First-principles data

Compound & Space group & Case & Functional & Remark & Result \\
\hline
platinum silicide & Pnma & slip along [010] on the (101) plane, spacing of the two atomic layers either side of the cut: 1.53 Å, lattice constants in the order b < a < c & LDA on r2SCAN geometries & not checked against measurements & unstable stacking fault energy γ_usf with relaxation only normal to the slip plane 822 mJ/m² \\
bare W(110) slab & - & C atom (in C6H13S; bonded to 2 H, C and S) of reacted HexSH (split into C6H13S (on W) and H (on W)), coverage 0.88 × 10¹⁴ cm⁻² & r2SCAN+rVV10 & other products may be lower & bond length d(C-H) 1.09 Å; carbon–carbon bond length 1.52 Å; bond length d(C-S) 1.85 Å; height relative to the topmost heavy atom of the surface before adsorption 3.6 Å \\
β-molybdenum disilicide & - & Sb replacing Si (Sb_{Si}), under the most favourable growth conditions for the dopant, Δμ_Sb = 0 eV and Δμ_Si = -0.49 eV relative to the elemental phases & r2SCAN with HSE06 band edges + a hydrogenic model with r2SCAN's band mass & an unsure finite-size correction; not checked against measurements & formation energy at the VBM for charge state 0 2.75 eV \\
amorphous Al2O3 film on amorphous InGa3Zn2O8 & - & O vacancy with added 2 H (charge +2; 0.9 Å into the amorphous InGa3Zn2O8 from the interface; nearest its centre are O at 1.7 Å, H at 1.8 Å and O at 1.8 Å) in a stack & PBEsol on HSE06 geometries & atoms' shifts narrowly missed their lab check; one small model of the interface; includes a wider rearrangement of the stack & defect-induced initial-state O 1s CLS of a single atom at 1.7 Å from the centre of the defect 0.83 eV; defect-induced initial-state O 1s CLS of a single atom at 1.8 Å from the centre of the defect -0.01 eV; defect-induced initial-state Ga 2p CLS of a single atom at 2.0 Å from the centre of the defect 0.33 eV; defect-induced initial-state Ga 2p CLS of a single atom at 2.1 Å from the centre of the defect 0.54 eV; defect-induced initial-state O 1s CLS of a single atom at 2.7 Å from the centre of the defect 0.18 eV; defect-induced initial-state In 3d CLS of a single atom at 2.8 Å from the centre of the defect 0.40 eV \\